Simulation summary

Formula	Case	Theory	Remark	Vibrational frequency in the harmonic approximation [cm-1]
α-cristobalite SiO2(101) with 4.9 single silanols per nm²	band of the torsion of OH bonded to Si (one mode per cell) at the reacting site after the step O-H* + HfI4 → O-HfI3* + HI, 1.6 nm² cell	DFT-PBEsol	such values missed their lab check in r2SCAN+rVV10; the product may have lower forms	477
bare InAs(110)	band of the antisymmetric Si-C stretch of CH3 bonded to Si (mixed with the rock of CH3 bonded to Si; one mode per cell) at the reacting site after the step SiMe3(NMe2) → SiMe3* + NMe2*, 1.6 nm² cell	DFT-PBEsol	the product may have lower forms	669
(0001) face of beta-Si3N4 carrying 6.0 NH2 sites and 6.0 NH sites per nm²	band of the symmetric Hf-N stretch of NH2 bonded to Hf (one mode per cell) at the reacting site after the step N-Hf(NH2)(NEtMe)2* + NH3 → N-Hf(NH2)2(NEtMe)* + HNEtMe (earlier: Hf(NEtMe)4 binds at N-H and loses NEtMe as HNEtMe, then NH3 replaces the grafted group's NEtMe with NH2, releasing HNEtMe), 1.5 nm² cell	rev-vdW-DF2	such values missed their lab check in r2SCAN+rVV10; the product may have lower forms; less sure, as it couples to atoms that were held	579
clean Si(111) surface in its 2×2 reconstruction with adatoms	band of the Si-H stretch of SiH bonded to three Si (one mode per cell) at the reacting site after the step SiH2Cl2(g) → SiHCl2* + H* (at an adatom and the nearest rest atom (bare Si and bare Si)), 1.5 nm² cell	rev-vdW-DF2	the product may have lower forms	2081